## dhcp Pd [P6_3/mmc, no. 194]
WC results
density of states within about 0.2 eV of the Fermi level: 2.251 states/eV per atom
mean Fermi velocity: 2.324 10⁵ m/s

## L10 CuAu, +1% biaxial strain in the (001) plane
PBEsol results
density of states within about 0.2 eV of the Fermi level: 0.302 states/eV per atom

## FeSi [P6_3/mmc, no. 194], started as NiAs type
PBE results
density of states within about 0.2 eV of the Fermi level: 0.734 states/eV per atom
mean Fermi velocity: 3.739 10⁵ m/s
spin polarisation near the Fermi level: -15.46 %
largest spin moment on one atom: 0.914 μB
energy relative to the P213 structure: 165.6 meV/atom

## Mn2CoNiSb2 [R3m]
PBEsol results
density of states within about 0.2 eV of the Fermi level: 0.358 states/eV per atom
spin polarisation near the Fermi level: 96.54 %
largest spin moment on one atom: 3.394 μB

## Ni3Pt2Co3 [Pm, no. 6], +4.5% uniaxial strain along [010], other dimensions held
PBEsol results
density of states within about 0.2 eV of the Fermi level: 1.260 states/eV per atom
spin polarisation near the Fermi level: -72.02 %
largest spin moment on one atom: 1.842 μB
energy relative to the unstrained cell: 27.99 meV/atom
uniaxial stress, positive in tension: 15.36 GPa

## Al6CuPt2 [P-3m1, no. 164], at 4 GPa
TPSS results
density of states within about 0.2 eV of the Fermi level: 0.331 states/eV per atom

## beta-H2CoO2
r2SCAN results
remark: doubtful: the average over energy may be far from the value at the Fermi level itself, and can even change the other way
density of states within about 0.2 eV of the Fermi level: 0.993 states/eV per atom

## NbTiSi4 [F222, no. 22]
PBEsol results
density of states within about 0.2 eV of the Fermi level: 0.256 states/eV per atom

## FeCo [R-3m, no. 166]
PBEsol results
density of states within about 0.2 eV of the Fermi level: 1.349 states/eV per atom
mean Fermi velocity: 2.713 10⁵ m/s
spin polarisation near the Fermi level: -20.73 %
largest spin moment on one atom: 2.255 μB
energy relative to the CsCl type structure: 104.1 meV/atom
observed: FeCo (ordered CsCl type, Pm-3m): ordered moment 3.05 μB (for Fe, approximate)

## AgW4 [I4/m, no. 87]
LDA results
density of states within about 0.2 eV of the Fermi level: 0.797 states/eV per atom

## B1 AgF
LDA (VWN) results
density of states within about 0.2 eV of the Fermi level: 0.649 states/eV per atom
mean Fermi velocity: 1.872 10⁵ m/s

## Hg2PI [P3m1]
LDA results
density of states within about 0.2 eV of the Fermi level: 0.080 states/eV per atom
elastic constant C11: 75.20 GPa
elastic constant C12: 49.37 GPa
elastic constant C13: 19.21 GPa
elastic constant C33: 66.59 GPa
elastic constant C44: -1.15 GPa